DFT results

Within WC, a (111)-oriented film of Rh (thickness of about 11 Å, with substitution of the outermost Rh by Au) is found to have a density of electronic states g(E) within roughly 0.2 eV on either side of the Fermi level of 1.063 states/eV per atom.

A 2D slab of 4Hb-Se2Ta (4-layer slab) was studied in rev-vdW-DF2, where its density of electronic states g(E) within roughly 0.2 eV on either side of the Fermi level equals 0.657 states/eV per atom.

the MoN2Zr (11-20) surface (P-6m2, no. 187) (7.5 Å thick) was studied in DFT-LDA, where its density of electronic states g(E) within roughly 0.2 eV on either side of the Fermi level equals 0.722 states/eV per atom.

Within DFT-LDA, the (111) surface of Ag (Fm-3m) (21.5 Å film) (remark: doubtful: the differences between the cells may be largely numerical noise or rounding) is found to have a density of electronic states g(E) within roughly 0.2 eV on either side of the Fermi level of 0.290 states/eV per atom.

Within GGA-PBEsol, the (110) surface of TiGeSi (F222) (8.4 Å film) is found to have a density of electronic states g(E) within roughly 0.2 eV on either side of the Fermi level of 0.582 states/eV per atom.

the Pb2Pd (101) surface (I4/mcm, no. 140) (11.3 Å thick) was studied in DFT-LDA (remark: doubtful), where its density of electronic states g(E) within roughly 0.2 eV on either side of the Fermi level equals 0.418 states/eV per atom.

Within GGA-PBE, the BrCu2P (11-20) surface (R3m, no. 160) (3.6 Å thick) is found to have a density of electronic states g(E) within roughly 0.2 eV on either side of the Fermi level of 0.433 states/eV per atom.

A 2D slab of InNb2S4ScSe4 (Cm, no. 8) (number of layers: 1) was studied in vdW-DF-cx, where its density of electronic states g(E) within roughly 0.2 eV on either side of the Fermi level equals 0.183 states/eV per atom.

Within GGA-PBEsol, a (110)-oriented film of FeTi (thickness of about 12 Å, with substitution of the outermost Fe by Zn) is found to have a density of electronic states g(E) within roughly 0.2 eV on either side of the Fermi level of 0.771 states/eV per atom.

the AuCu2Sn (001) surface (Cmcm, no. 63) (6.6 Å thick) was studied in GGA-PBEsol, where its density of electronic states g(E) within roughly 0.2 eV on either side of the Fermi level equals 0.384 states/eV per atom.

the Sn3Y (111) surface (Pm-3m, no. 221) (8.0 Å thick) was studied in DFT-LDA (remark: doubtful), where its density of electronic states g(E) within roughly 0.2 eV on either side of the Fermi level equals 0.362 states/eV per atom.

the Al2CuRh (110) surface (P4/mmm, no. 123) (8.4 Å thick) was studied in RPBE, where its density of electronic states g(E) within roughly 0.2 eV on either side of the Fermi level equals 0.416 states/eV per atom.